DFT results

crystal; space group; system; functional; remark; result
Ca4PbGeO8; Cmmm, no. 65; -; PBEsol+D3(BJ); doubtful; harmonic mean of the directional hole effective masses 1.411 mₑ
NaAlI4; I-4, no. 82; -; PBEsol+D3(BJ); -; harmonic mean of the directional hole effective masses 2.230 mₑ
WMo4S10; Cm, no. 8; free-standing 2D crystal, 2-layer slab; r²SCAN+D3(BJ); -; harmonic mean of the directional hole effective masses 1.010 mₑ
Fr2ThI6; P-3m1; -; r2SCAN; doubtful; harmonic mean of the directional hole effective masses 1.160 mₑ
Ag3AuIn4O8; R-3m, no. 166; -; OFR2; doubtful; harmonic mean of the directional hole effective masses 0.793 mₑ
Na2LiLu3Rh3Sb3; Imm2, no. 44; -; r2SCAN; -; "harmonic mean of the directional hole effective masses 0.171 mₑ; G_VRH 49.53 GPa; Hill-averaged Young's modulus 127.6 GPa; ΔH_mix relative to LiLuRhSb (F-43m) and NaLuRhSb (F-43m) 4.144 meV atom⁻¹; isotropic Poisson ratio (VRH) 0.288; longitudinal wave velocity of the polycrystalline aggregate 4.208 km/s"
Na2LaYTe3S; Pm, no. 6; -; PBEsol; -; "harmonic mean of the directional hole effective masses 0.439 mₑ; G_VRH 18.03 GPa; Hill-averaged Young's modulus 44.70 GPa; Γ-point frequency of the computational cell's topmost phonon branch 213.5 cm-1; ΔH_mix relative to Na2LaYS4 (P2/m) and Na2LaYTe4 (P2/m) 32.84 meV atom⁻¹; isotropic Poisson ratio (VRH) 0.240"
Cs3H2F; Immm; -; SCAN+rVV10; -; harmonic mean of the directional hole effective masses 1.226 mₑ
LiTaO2; P63/mmc, no. 194; -; TASK; -; harmonic mean of the directional hole effective masses 0.660 mₑ
La2OS2; Cmc21, no. 36; -; r2SCAN; -; harmonic mean of the directional hole effective masses 1.377 mₑ
Y8Si3Ge5O28; P1, no. 1; -; r2SCAN; doubtful: the cell isn't fully relaxed; "harmonic mean of the directional hole effective masses 4.829 mₑ; G_VRH 63.17 GPa; Hill-averaged Young's modulus 166.2 GPa; ΔH_mix relative to Y2Ge2O7 (P43212) and Y2Si2O7 (P43212) 1.820 meV atom⁻¹; isotropic Poisson ratio (VRH) 0.315; longitudinal wave velocity of the polycrystalline aggregate 7.013 km/s"
CaMg2P2O8; P-3, no. 147; -; HISS; doubtful; harmonic mean of the directional hole effective masses 3.992 mₑ
SrTiO3; R3m, no. 160; -; PBEsol; doubtful; harmonic mean of the directional hole effective masses 1.132 mₑ
Mg2Cd3SSe4; R3m; -; LDA; -; harmonic mean of the directional hole effective masses 0.324 mₑ
Si2GeO6; Ima2, no. 46; -; r2SCAN; doubtful; harmonic mean of the directional hole effective masses 4.918 mₑ
InSnI3; R-3, no. 148; -; LDA; -; harmonic mean of the directional hole effective masses 0.443 mₑ
SrAu2SnS4; I222; -; PBEsol; -; "harmonic mean of the directional hole effective masses 0.544 mₑ; G_VRH 6.16 GPa; Hill-averaged Young's modulus 17.28 GPa; isotropic Poisson ratio (VRH) 0.403; longitudinal wave velocity of the polycrystalline aggregate 2.477 km/s; transverse elastic wave velocity in the polycrystal 0.999 km/s"
BaCaZn4O6; C2/m, no. 12; -; PBEsol; doubtful; harmonic mean of the directional hole effective masses 1.029 mₑ
Rb3AsS4; I-43m; -; r2SCAN; -; harmonic mean of the directional hole effective masses 1.901 mₑ
half-Heusler TiRhSb; F-43m, no. 216; -; BEEF-vdW; -; "harmonic mean of the directional hole effective masses 0.718 mₑ; G_VRH 52.59 GPa; Hill-averaged Young's modulus 139.6 GPa; C11 195.9 GPa; C12 103.9 GPa"
K4InBr5; I4/m, no. 87; -; MS-B86bl; -; harmonic mean of the directional hole effective masses 0.822 mₑ
AuGaSe2; I-42m, no. 121; -; WC; -; harmonic mean of the directional hole effective masses 0.565 mₑ
S; C2/c, no. 15; -; HSE06+D3(BJ); -; harmonic mean of the directional hole effective masses 0.445 mₑ
Sn2SiGeN4; Cm, no. 8; -; TASK; -; harmonic mean of the directional hole effective masses 0.602 mₑ
Cd2ZnSeTe2; Cm, no. 8; -; r2SCAN; -; harmonic mean of the directional hole effective masses 0.227 mₑ
CdZn2STe2; Imm2, no. 44; -; PBEsol+U; -; harmonic mean of the directional hole effective masses 0.212 mₑ
chalcopyrite CdSiSb2; -; -; r2SCAN; -; "harmonic mean of the directional hole effective masses 0.087 mₑ; G_VRH 25.93 GPa; Hill-averaged Young's modulus 66.58 GPa; C11 76.86 GPa; C12 37.92 GPa; C13 40.70 GPa"
WMo2STe3Se2; Cm, no. 8; -; r²SCAN+rVV10; -; "harmonic mean of the directional hole effective masses 1.197 mₑ; ΔH_mix relative to WMo2SSe5 (Cm) and WMo2STe5 (Cm) 8.001 meV atom⁻¹"
In3GaSc2P6; C222, no. 21; -; PBEsol; -; "harmonic mean of the directional hole effective masses 0.538 mₑ; median optical excitation energy 3.492 eV"
Sr2ZrSnO6; P21/c, no. 14; -; SG4; doubtful; harmonic mean of the directional hole effective masses 2.450 mₑ
SnSiO4; F-43m, no. 216; -; HSE06; doubtful: the cell isn't fully relaxed; "harmonic mean of the directional hole effective masses 3.101 mₑ; ΔH_mix relative to SiO2 (Fd-3m) and SnO2 (Fd-3m) 14.85 meV atom⁻¹"
BaH2TeO2F4; Pmn21, no. 31; -; r2SCAN; doubtful; harmonic mean of the directional hole effective masses 6.988 mₑ